Simulation summary

Compound	Symmetry	System	Method	Remark	Result
VO	P4/nmm	-	HSE06	-	mean density of states in a window of roughly ±0.2 eV centred on E_F 0.457 states/eV per atom; mean magnitude of the group velocity on the Fermi surface 5.650 10⁵ m/s
Mo4W3Ta2	P-3m1	(11-20) surface, 4.5-Å-thick slab	PBEsol	-	mean density of states in a window of roughly ±0.2 eV centred on E_F 0.938 states/eV per atom
TiW6	R-3	(11-20) surface, 17.6 Å film	MS-PBEl	-	mean density of states in a window of roughly ±0.2 eV centred on E_F 0.647 states/eV per atom
TiGdO3	Pnma	(100) surface, 8.4-Å-thick slab	PBEsol	doubtful	mean density of states in a window of roughly ±0.2 eV centred on E_F 0.431 states/eV per atom; electron spin polarization in an energy window around E_F -86.09 %; max. atomic spin moment m_s 6.728 μ_B
CuYBC	P4/nmm	-	HSE06	-	mean density of states in a window of roughly ±0.2 eV centred on E_F 0.192 states/eV per atom
VTiN	P3m1	-	PBEsol	-	mean density of states in a window of roughly ±0.2 eV centred on E_F 0.421 states/eV per atom; mean magnitude of the group velocity on the Fermi surface 2.175 10⁵ m/s; VRH shear modulus G 125.4 GPa; VRH-averaged elastic modulus E 317.6 GPa; elastic constant C11 443.8 GPa; elastic constant C12 125.0 GPa
ZrAuAl2	-	(001) film, about 13 Å thick (on the ordered crystal's own axes), with Sn for the outermost Al	r2SCAN	-	mean density of states in a window of roughly ±0.2 eV centred on E_F 0.481 states/eV per atom
Pd3Ti	I4/mmm	(100) surface, 7.7-Å-thick slab	r2SCAN	-	mean density of states in a window of roughly ±0.2 eV centred on E_F 0.575 states/eV per atom
Sn4Pt2Mn	R-3m	(10-11) surface, 11.1-Å-thick slab	r2SCAN	-	mean density of states in a window of roughly ±0.2 eV centred on E_F 0.385 states/eV per atom; max. atomic spin moment m_s 4.191 μ_B
Sn3Au2	R-3c	(10-11) surface, 5.9-Å-thick slab	r2SCAN	-	mean density of states in a window of roughly ±0.2 eV centred on E_F 0.470 states/eV per atom
Sc4GeS3	I4/mmm	(100) surface, 5.2 Å film	PBEsol	doubtful	mean density of states in a window of roughly ±0.2 eV centred on E_F 0.448 states/eV per atom
Ga3ZnY2	P3m1	-	r2SCAN	-	mean density of states in a window of roughly ±0.2 eV centred on E_F 0.458 states/eV per atom
Ge2SbSe3	P21/m	sheet, 2 layers	LDA	-	mean density of states in a window of roughly ±0.2 eV centred on E_F 0.214 states/eV per atom
Ta2CN	P-6m2	(11-20) surface, 4.5 Å film	BEEF-vdW	doubtful	mean density of states in a window of roughly ±0.2 eV centred on E_F 0.721 states/eV per atom
Al3Nb5	-	slab model of the (101) surface, with a thickness of about 11 Å	PBEsol	-	mean density of states in a window of roughly ±0.2 eV centred on E_F 0.897 states/eV per atom
ZnLaSi	P6_3/mmc	-	r2SCAN	-	mean density of states in a window of roughly ±0.2 eV centred on E_F 0.633 states/eV per atom
InPd3	Pmmn	(100) surface, 4.6-Å-thick slab	r²SCAN+SOC	-	mean density of states in a window of roughly ±0.2 eV centred on E_F 0.543 states/eV per atom
CuNiScMg	F-43m	(110) surface, 8.8-Å-thick slab	LDA	-	mean density of states in a window of roughly ±0.2 eV centred on E_F 0.687 states/eV per atom
MnMoNbTa	F-43m	-	HSE06	-	mean density of states in a window of roughly ±0.2 eV centred on E_F 0.695 states/eV per atom; mean magnitude of the group velocity on the Fermi surface 5.296 10⁵ m/s
full-Heusler Ru2TiGe	-	(110) surface, 6.4-Å-thick slab	r2SCAN	doubtful	mean density of states in a window of roughly ±0.2 eV centred on E_F 0.687 states/eV per atom
AgAu2RhSc4	R-3m	(10-10) surface, 5.4-Å-thick slab	HISS	-	mean density of states in a window of roughly ±0.2 eV centred on E_F 0.518 states/eV per atom
HfTaGe	I4/mmm	-	r²SCAN+D3(BJ)-ATM	-	mean density of states in a window of roughly ±0.2 eV centred on E_F 0.376 states/eV per atom
Mg3Ca	P6_3/mmc	(10-11) surface, 11.8-Å-thick slab	PBEsol	-	mean density of states in a window of roughly ±0.2 eV centred on E_F 0.671 states/eV per atom
BiAu3Mg2	P4/mmm	(110) surface, 9.4-Å-thick slab	PBEsol	doubtful	mean density of states in a window of roughly ±0.2 eV centred on E_F 0.318 states/eV per atom
WNbS4	Cm	-	r²SCAN+rVV10	-	mean density of states in a window of roughly ±0.2 eV centred on E_F 0.410 states/eV per atom
Ag3Pt2Sc3	P-62m	(10-10) surface, 18.8-Å-thick slab	rev-vdW-DF2	-	mean density of states in a window of roughly ±0.2 eV centred on E_F 0.697 states/eV per atom
Al5Cu2NiIr2	Amm2	(010) surface, 8.3-Å-thick slab	r2SCAN	-	mean density of states in a window of roughly ±0.2 eV centred on E_F 0.323 states/eV per atom
SnAuNiSb	P3m1	(11-20) surface, 10.3-Å-thick slab	PBEsol	-	mean density of states in a window of roughly ±0.2 eV centred on E_F 0.535 states/eV per atom
Hf4Se	-	slab model of the (100) surface, with a thickness of about 8 Å	N12	-	mean density of states in a window of roughly ±0.2 eV centred on E_F 1.215 states/eV per atom
Ni7Pt3	Pmm2	-	r2SCAN	-	mean density of states in a window of roughly ±0.2 eV centred on E_F 1.088 states/eV per atom; electron spin polarization in an energy window around E_F -67.19 %; max. atomic spin moment m_s 0.894 μ_B
Hf4C2AsSe	P-6m2	(11-20) surface, 8.5-Å-thick slab	HSE06	-	mean density of states in a window of roughly ±0.2 eV centred on E_F 0.344 states/eV per atom
Hf3Mg5	P4/mmm	(110) surface, 6.6-Å-thick slab	PBEsol	-	mean density of states in a window of roughly ±0.2 eV centred on E_F 0.968 states/eV per atom